{"compound": "Mg5Li", "space_group": "No. 189", "system": "on the lattice of Mg5Zn", "method": "r²SCAN", "average distance from each atom to its closest neighbor [angstrom]": 3.051, "mean distance d_avg of the 12 nearest atoms from the Li site [angstrom]": 3.073}
{"compound": "Zn2Hg2SeTe3", "space_group": "P3m1", "system": "-1.6% biaxial strain in the (10-10) plane", "method": "GGA-PBEsol", "lowest zone-centre optic mode frequency (negative when imaginary) [cm⁻¹]": 18.24}
{"compound": "Ta3Ge2Si4", "space_group": "No. 21", "method": "GGA-PBEsol", "lowest zone-centre optic mode frequency (negative when imaginary) [cm⁻¹]": 97.30}
{"compound": "Sc3Au2Zn", "space_group": "No. 123", "method": "MACE-MPA-0 (machine-learned potential)", "volume per atom [Å^3/atom]": 19.4}
{"compound": "GeAs2", "space_group": "No. 205", "method": "MS-PBEl", "DOS within ~0.4 eV of EF [states/eV per atom]": 0.359}
{"compound": "MnFe", "space_group": "No. 123", "method": "LAK", "remark": "doubtful", "mixing enthalpy (reference states: Fe and Mn, both in space group Fm-3m) [meV/atom]": -30.12}
{"compound": "Sc5CuS8", "space_group": "No. 216", "method": "GGA-PBEsol", "incompressibility [GPa]": 82}
{"compound": "Ni4CuAgAl6", "space_group": "No. 12", "method": "PET-OMat-S (machine-learned potential)", "incompressibility [GPa]": 141}